Simulation summary

BSiSbN4 (R3), on the lattice of BSiPN4 by HSE06 → average nearest-neighbor distance 1.455 angstrom, avg. NN distance at the Sb site (4 neighbors) 1.830 angstrom
TiPtCuIn (F-43m) by PBEsol (remark: without LO-TO splitting) → top zone-centre optical mode 198 cm⁻¹
TiAg<sub>3</sub>S<sub>4</sub> (P-43m, no. 215) by r²SCAN → calculated density 3.806 g/cm^3, average nearest-neighbor distance 2.377 angstrom, lattice parameter a 6.019 angstrom, avg. NN distance at the S site (4 neighbors) 2.462 angstrom
InAl<sub>3</sub>N<sub>3</sub>As (R3m, no. 160), -0.75% biaxial strain in the (0001) plane by r²SCAN → lattice parameter a 3.359 angstrom, c lattice constant 34.75 angstrom, calculated density 4.588 g/cm^3, average nearest-neighbor distance 1.995 angstrom, minimum first-shell distance around Al 1.840 angstrom, longest Al bond length in the first coordination shell 2.010 angstrom
Ga2InSb2 (P-3m1) by PET-OMat-S (machine-learned potential) → G<sub>Hill</sub> 11.84 GPa, Hill Young's modulus E<sub>H</sub> 31.61 GPa, elastic stiffness constant C<sub>11</sub> 53.19 GPa, elastic stiffness constant C<sub>12</sub> 32.81 GPa, elastic stiffness constant C<sub>13</sub> 20.28 GPa, elastic stiffness constant C<sub>33</sub> 41.34 GPa
KLiGeF<sub>6</sub> (P312, no. 149) by PET-MAD-S 1.6 (machine-learned potential) → softest optical mode frequency at q = 0 (negative if unstable) 94.42 cm⁻¹
KGeAs (P6<sub>3</sub>mc, no. 186), on the lattice of KGeP by HSE06 → calculated minimum vertical band gap 1.641 eV
NaScO<sub>2</sub> (P6<sub>3</sub>/mmc, no. 194) by DD-RSH-CAM → calculated band gap 7.59 eV
CaLaPd (I4mm, no. 107) by MACE-MPA-0 (machine-learned potential) → elastic stiffness constant C<sub>44</sub> 11.86 GPa, Poisson's ratio (Hill) 0.301, longitudinal acoustic velocity (polycrystalline average) 3.085 km/s, transverse sound velocity v<sub>t</sub> of the polycrystalline aggregate 1.646 km/s, Debye characteristic temperature from elastic data 176.2 K
Mg<sub>2</sub>Sn<sub>2</sub>Se<sub>3</sub>Te (Cm, no. 8), -2% biaxial strain in the (100) plane by CAM-B3LYP → calculated band gap 2.61 eV
SrMg2Zr2O7 (Imm2) by r²SCAN → conduction-band effective mass 0.56 m_e
Na<sub>2</sub>AcLuSe<sub>4</sub> (P2/m, no. 10) by r²SCAN+SOC → volume per atom 27.6 Å3/atom
La<sub>2</sub>CdCuSi<sub>2</sub> (P-6m2, no. 187) by PET-OMat-S (machine-learned potential) → E<sub>form</sub> -0.53 eV atom⁻¹
Au<sub>2</sub>InGaS<sub>4</sub> (I-4, no. 82), on the lattice of Ag2InGaS4 by SCAN0 → calculated minimum vertical band gap 1.380 eV
BAl<sub>4</sub>As<sub>5</sub> (I-4, no. 82) by AM05 → calculated minimum vertical band gap 1.720 eV
β-CuCNS (R3m) by HSE06 → calculated band gap 3.54 eV [expt.: optical gap 3.6 eV (β, p-type, absorption edge at 345 nm, diffuse reflectance)]
Cu<sub>2</sub>HgSnSeTe<sub>3</sub> (Cm, no. 8) by PBEsol → volume per atom 28.1 Å3/atom
W<sub>4</sub>VRu (P4/mmm, no. 123) by r²SCAN → ρ<sub>0</sub> × λ (∥ c) 16.31 10⁻¹⁶ Ω m²
Cu<sub>2</sub>Ga<sub>3</sub> (P-3m1, no. 164) by HSE06 → near-Fermi-level density of states (DOS, window half-width ≈ 0.2 eV) 0.335 states/eV per atom
Hf2S2SeTe (P3m1) by r²SCAN+rVV10 → softest optical mode frequency at q = 0 (negative if unstable) 21.25 cm⁻¹
MgTa<sub>2</sub>Zr (P4mm, no. 99), on the lattice of MgHf2Zr by r²SCAN → average nearest-neighbor distance 3.028 angstrom, avg. NN distance at the Ta site (12 neighbors) 3.080 angstrom
WTiAl10 (P312) by PET-OMat-S (machine-learned potential) → volume per atom 15.8 Å3/atom
CaH2CdO2Cl2 (P3m1) by BEEF-vdW → volume per atom 16.9 Å3/atom
Na<sub>2</sub>SnZrTe<sub>4</sub> (P2/m, no. 10) by r²SCAN (remark: without LO-TO splitting) → top zone-centre optical mode 188 cm⁻¹
Mg<sub>4</sub>PdAl (I422, no. 97) by BLYP+SOC → E<sub>form</sub> -0.38 eV atom⁻¹
AlSiP (P3m1, no. 156) by r²SCAN → lattice parameter a 3.859 angstrom, c lattice constant 9.521 angstrom, calculated density 2.327 g/cm^3, average nearest-neighbor distance 2.335 angstrom
Zr<sub>2</sub>AuAl<sub>3</sub> (R-3m, no. 166) by PET-OMat-S (machine-learned potential) → bulk modulus K 119 GPa
W<sub>2</sub>Ti<sub>4</sub>C<sub>5</sub>Si (P3m1, no. 156) by PET-OMat-S (machine-learned potential) → E<sub>form</sub> -0.24 eV atom⁻¹
Co<sub>2</sub>NiAl<sub>3</sub> (C2/m, no. 12) by HSE06 → softest optical mode frequency at q = 0 (negative if unstable) 168.9 cm⁻¹
BAlAs<sub>2</sub> (Pmm2, no. 25), -1.5% biaxial strain in the (001) plane by LDA → E<sub>strain</sub> 4.566 meV per atom, average in-plane normal stress (+ tensile, − compressive) -2.822 GPa
MgTlO<sub>6</sub>I (P312, no. 149), at 8 GPa by r²SCAN → calculated band gap 1.28 eV
HfPtSi (Imm2, no. 44) by MACE-MPA-0 (machine-learned potential) → G<sub>Hill</sub> 65.89 GPa, Hill Young's modulus E<sub>H</sub> 177.3 GPa, energy relative to the F-43m phase -46.55 meV per atom, Poisson's ratio (Hill) 0.345, longitudinal acoustic velocity (polycrystalline average) 4.585 km/s, transverse sound velocity v<sub>t</sub> of the polycrystalline aggregate 2.229 km/s